Q: What does DFT-PBE give for orthorhombic Ag2IBr in Imma?
A: The energy relative to the P4/nmm order is -0.807 meV/atom.